Formula	Space group	Method	Result
tetragonal Mn2Ni9Ga	P4/mmm, #123	r²SCAN	optical reflectivity R at 450 nm 59 %; optical reflectivity R at 550 nm 63 %; optical reflectivity R at 633 nm 62 %; optical reflectivity R at 650 nm 61 %
monoclinic Ag4TeO5	C2/c, #15	r2SCAN shifted to the HSE06 gap	RI (long-wavelength limit) 2.42; optical dielectric constant 5.85; real part of the complex refractive index at 589 nm 2.44; long-wavelength birefringence 0.068; birefringence at a wavelength of 589 nm 0.059; direct absorption edge (α = 1 μm⁻¹) 1.18 eV
K3Os2P3	P21/m	r²SCAN	wavelength of the reflectance dip 520 nm; dip reflectance 25 %
orthorhombic NbW2Si6	C222, #21	r²SCAN	principal EFG component Vzz at the Nb site -3.73 ×10²¹ V/m²; EFG asymmetry parameter η at the Nb site 0.37; unsigned quadrupole coupling constant (QCC) of Nb 28.9 MHz; highest-frequency Nb NQR line 4.76 MHz; principal EFG component Vzz at the W site -7.82 ×10²¹ V/m²; EFG asymmetry parameter η at the W site 0.48